First-principles data

* ordered ZrSi0.5Ge0.5 (Pmn21, no. 31): TM (remark: doubtful: it includes the strain energy of another functional's geometry) energy of mixing ΔE_mix (reference states: ZrSi and ZrGe, both in space group Pnma) 9.466 meV/atom